Calculated properties

[r2SCAN] SrMnGe₃ (space group #194): plasma frequency = 2.92 eV, rms Fermi velocity = 4.64 ×10⁵ m/s, resistivity times mean free path = 29.2 ×10⁻¹⁶ Ω m², lowest plasma frequency = 2.77 eV, highest plasma frequency = 3.19 eV, resistivity times mean free path along best axis = 24.8 ×10⁻¹⁶ Ω m²